## NbPt6Zn (P4/mmm)
SCAN results
remark: doubtful: it includes the strain energy of another functional's geometry
formation energy from the elements: -0.65 eV per atom

## HfPt6Y (No. 38)
BEEF-vdW results
remark: doubtful: it includes the strain energy of another functional's geometry
formation energy from the elements: -1.03 eV per atom

## Ta2Mo8AlNi (P-1)
PET-OMat-S (machine-learned potential) results
formation energy from the elements: -0.03 eV per atom

## AgPd2Zn (No. 225)
SCAN results
formation energy from the elements: -0.31 eV per atom

## NbVCo6 (P-6m2)
r²SCAN results
formation energy from the elements: 0.02 eV per atom

## Al4Co3Pt (No. 229)
r²SCAN results
remark: doubtful
formation energy from the elements: -0.68 eV per atom

## W2Ir3Co3 (P-6m2)
r²SCAN results
remark: doubtful: it includes the strain energy of another functional's geometry
formation energy from the elements: -0.15 eV per atom

## CoNbSi (No. 216)
GGA-PBEsol results
formation energy from the elements: -0.68 eV per atom

## In5Y3 (No. 65)
MACE-MPA-0 (machine-learned potential) results
formation energy from the elements: -0.45 eV per atom

## Ag3Te4V (No. 215)
GGA-PBEsol results
formation energy from the elements: -0.10 eV per atom

## Al3Rh2Ru (No. 123)
PET-OMat-S (machine-learned potential) results
formation energy from the elements: -0.97 eV per atom

## Ge7STe6 (No. 166)
GGA-PBEsol results
formation energy from the elements: -0.10 eV per atom

## LiMnSb (P4/nmm)
MACE-MPA-0 (machine-learned potential) results
remark: not the ground state
formation energy from the elements: -0.14 eV per atom

## Al2Ta (No. 62)
AM05 results
remark: doubtful: it includes the strain energy of another functional's geometry
formation energy from the elements: -0.26 eV per atom

## HfN6Sc5 (No. 12)
SCAN results
remark: doubtful: it includes the strain energy of another functional's geometry
formation energy from the elements: -2.25 eV per atom

## H2ILa (No. 166)
RPA@r2SCAN results
formation energy from the elements: -1.10 eV per atom